{"compound": "CsInHf2O6", "space_group": "P4/mmm", "method": "DFT-PBE", "atomic volume [Å³/atom]": 14.3}